First-principles data

crystal	space group	case	theory	remark	result
CdSiN2	I-42d, no. 122	(110) face, thickness t = 16.9 Å	HISS+SOC	doubtful: it includes the strain energy of another functional's geometry	surface energy 2.05 J/m²
CaMnF6	C2/m, no. 12	(010) face, thickness t = 8.6 Å	DFT (r2SCAN)	-	electron affinity 6.26 eV
V6CuAg3	Amm2, no. 38	-	DFT (PBEsol)	doubtful: it relaxed to a cell whose proportions differ from the given one's by over 8%	energy of formation 0.13 eV per atom
Sc6AlGaO	F-43m, no. 216	-	DFT (LDA)	-	calculated band gap 0.00 eV
NiNbP2	P63/mmc	Ta substituting for Nb, 1 in 8	DFT (LDA)	-	substitution energy 0.19 eV
NiCu3Al2	C2/m, no. 12	-	DFT (r2SCAN)	-	volume 12.4 Å³ per atom
Co8Si	I4/mmm, no. 139	-	GAM	-	density of states within about 0.4 eV of the Fermi level 1.076 states/eV per atom; spin polarisation near the Fermi level -70.25 %; largest spin moment on one atom 1.738 μB
Zr2TiVS8	P2/m, no. 10	-	DFT (LDA)	-	density of states within about 0.4 eV of the Fermi level 0.360 states/eV per atom; spin polarisation near the Fermi level 62.71 %; largest spin moment on one atom 1.251 μB
Ca8AuBi5	I-4	-	DFT (PBEsol)	-	energy of formation -0.88 eV per atom
Cu3Al5	C2/m, no. 12	(100) face, thickness t = 4.6 Å	DFT (PBEsol)	doubtful	density of states within about 0.2 eV of the Fermi level 0.366 states/eV per atom
NiCuAl	Cmcm, no. 63	(001) face, thickness t = 9.5 Å	EV93	-	work function 4.23 eV
ordered W0.5Mo0.5	P4/nmm, no. 129	(100) face, thickness t = 6.7 Å	DFT (PBEsol)	-	surface energy 3.42 J/m²
Sr4SbP2	I-42d, no. 122	-	DFT (r2SCAN)	-	density of states within about 0.4 eV of the Fermi level 0.782 states/eV per atom
TaCo2B4	Immm, no. 71	(010) face, thickness t = 7.8 Å	hybrid DFT (HSE06)	-	work function 4.92 eV
La2ScTiO6	P21/c, no. 14	(010) face, thickness t = 8.5 Å	HSEsol	doubtful: this k-mesh is coarse for a metal	electron affinity 1.76 eV
Pd6Ge2S	P-62m	(10-10) surface, 12.0 Å film	DFT (PBEsol)	-	density of states within about 0.2 eV of the Fermi level 0.392 states/eV per atom
Hg2Mo2Ni3Ir	I4mm, no. 107	-	DFT (PBEsol)	-	volume 14.3 Å³ per atom
Y3Sc2InN6	Cmmm, no. 65	(010) face, thickness t = 21.3 Å	vdW-DF-cx	-	ionization potential 3.55 eV
MoO2 (molybdenum dioxide)	Fm-3m, no. 225	(110) face, thickness t = 8.7 Å	DFT (PBEsol)	doubtful: two programs disagree under PBEsol	surface energy 1.71 J/m²
Ba3Be3AsP2H3	R3, no. 146	-	hybrid DFT (HSE06)	-	elastic Debye temperature 401.0 K
Sc2HfInC	P4/mmm, no. 123	neutral antisite In on the Sc sublattice, supercell size: 30 atoms	DFT (r2SCAN)	-	mean outward shift of the defect site's first shell of neighbours 0.035 Å; largest shift of a host atom 0.056 Å
Hf2ZrIrN	Cmcm	Sn substituting for Ir, 1 in 6	DFT (r2SCAN)	-	substitution energy 1.93 eV
TlCdInBr6	P312, no. 149	-	DFT (PBEsol)	without LO-TO splitting	top optical phonon 176 cm⁻¹
Mg2La3Au3Sn	Amm2, no. 38	(010) face, thickness t = 13.1 Å	HISS	-	calculated band gap 0.00 eV